DFT results

1. ordered MoSe<sub>1.5</sub>Te<sub>0.5</sub>, free-standing 2D crystal: HSE06 ionization energy 5.58 eV
2. alpha-quartz GeO<sub>2</sub>(0001) surface, 9.6 Å film: PBEsol ionization energy 8.29 eV
3. epsilon-InSe, free-standing 2D crystal, 1 layer: LDA ionization energy 6.22 eV
4. ordered Hf<sub>0.5</sub>Ti<sub>0.5</sub>O<sub>2</sub>(100) surface (P2<sub>1</sub>), 4.9 Å film: PBE+U ionization energy 7.26 eV